Computed values

r²SCAN+rVV10 with HSE06 band edges gives a MgPd (100)/Bi12SiO20 (100) stack (remark: this method failed a lab check: a barrier's change between two metals on one substrate) a hole injection barrier of 2.77 eV.
r²SCAN+rVV10 with HSE06 band edges gives a hexagonal La (0001)/RuSb2 (110) stack (remark: this method failed a lab check: a barrier's change between two metals on one substrate) an electron injection barrier of -0.06 eV and a hole injection barrier of 0.58 eV.
r2SCAN gives B substituting for Si at the NiSi(101)/Si(111) interface (1.95 x 10^14 cm^-2) (remark: the Fermi level reaches a band edge; an idealized interface; this method failed its lab check) an n-type SBH modulation by the interfacial dopant, relative to the undoped contact of 0.38 eV.
a dielectric-dependent hybrid+SOC gives the Ba0.5Pb0.5ZrO3/SrSnO3 interface on a (001) BaSnO3 substrate (remark: this method failed a lab check: barrier for electrons) a CBO (SrSnO3 − Ba0.5Pb0.5ZrO3) of -1.479 eV.